DFT results

Compound & Space group & Case & Method & Result \\
\hline
Cu2CdSiSe4 & I-4 & Ag substituting for Cd, 1 in 4 & PBEsol & unit-cell edge length a 5.576 Å; c 11.29 Å; mean distance between the dopant and its 4 nearest neighbours 2.564 Å; lattice volume change on a per-atom basis -0.723 % \\
InGaSb$_2$ (11$\bar{2}$0) surface & P3m1, #156 & thickness t = 4.5 Å & PBE & electron affinity χ 3.51 eV \\